compound, system, theory, remark, surface reaction barrier starting from the adsorbed state [eV], transition-state energy relative to the separated reactants [eV]
OH-terminated amorphous SiO2 (4.1 OH nm⁻²), "reaction O-H* + Ru(cymene)(chd) → O-Ru(cymene)(chd·H)* (Ru(cymene)(chd) = (1,3-cyclohexadiene)(p-cymene)ruthenium), A = 1.45 nm² per cell", ωB97M-V//r2SCAN+rVV10, r2SCAN+rVV10 missed its lab check on barriers; a lower path may exist; one patch of a glass that a learned potential made; the saddle may be that of another motion; the slab has a lower form, 0.65, -0.75
Si(100)-(2×1):H with one H per dimer atom, "reaction SnCl4 → SnCl3* + Cl* (opening one of the surface's Si-Si bonds), A = 1.18 nm² per cell", optB88-vdW//r2SCAN+rVV10, r2SCAN+rVV10 missed its lab check on barriers; other bonds change too, 1.15, 0.64